slab model of the monoclinic HfO2 (001) surface (P21/c, free-standing, 6 cation layers), 2×1 cell, bare, doped with 2 Y for Hf and 1 O vacancy per 53 Å² cell, dopants in the middle layers | r²SCAN on r²SCAN+rVV10 geometries (remark: not checked against measurements; the doped film is only metastable) | solution energy relative to bixbyite Y2O3 and monoclinic HfO2 0.850 eV per Y | magnitude of the doping-induced change in the vacuum-level step 0.15 eV